DFT results

formula & space group & system & functional & b* (yellowness/blueness) & CIE 1976 a,b chroma & solar absorptance of a flat surface [%] & visible light transmittance of a 10 nm thick film [%] & width of the hyperbolic energy window [eV] \\
\hline
Bi4PdSrNa2 & P4/nmm, tetragonal & wavelength: 633, thickness: 10 & r2SCAN+rVV10 & 18 & 19 & 32 & 63 & 0.23 \\